a fit to the RPA's screening (on r²SCAN's bands) run on RbKAgAs in Ama2 finished: reciprocal screening length = 1.13 Å⁻¹
r²SCAN+U+rVV10 run on LiFe(AsO4)(OH) in P-1 finished: formation enthalpy = -1.68 eV atom⁻¹
an optimally tuned hybrid (PBE-based, with a spin-orbit correction) run on LaZnNTe in P63mc finished: theoretical E_g,dir − E_g,fund (OT hybrid functional) = 0.10 eV
r²SCAN run on KLa2Cu2As3 in R3m finished: ρ_calc = 5.57 g/cm³, energy relative to competing phases = 28 meV/atom, E_coh per atom = 4.19 eV atom⁻¹, electronic DOS g(E_F) = 0.073 per eV per atom
r²SCAN run on YbAg in Pm-3m finished: theoretical band gap = 0.00 eV
r²SCAN run on La2BeSi3O10 in P3_2 finished: atomic volume = 12.3 Å³/atom
r²SCAN+U run on Rb2KMnF6 in I4/mmm finished: formation enthalpy = -3.00 eV atom⁻¹
an optimally tuned hybrid (PBE-based, with a spin-orbit correction) run on Zn3VSiN5 in P1 finished: theoretical E_g,dir − E_g,fund (OT hybrid functional) = 0.41 eV
r²SCAN run on CsNa2Li(N3)4 in C2 finished: atomic volume = 15.9 Å³/atom
r²SCAN run on double perovskite Ba2CdWO6 finished: net spin moment = 0.00 μ_B/atom
r²SCANh run on Na2CdS2 in Ibam finished: formation enthalpy = -1.09 eV atom⁻¹
r²SCAN run on Rh2CdPb2 in P4/mbm finished: net spin moment = 0.00 μ_B/atom